Simulation summary

Within MS2, TaLaSn2O6 (R-3, no. 148) is found to have a calculated band gap of 2.55 eV.
In3AlBr12 (C2, no. 5) (+0.8% isotropic strain within the (100) plane) was studied in HSE06+D3, where its calculated band gap equals 3.87 eV.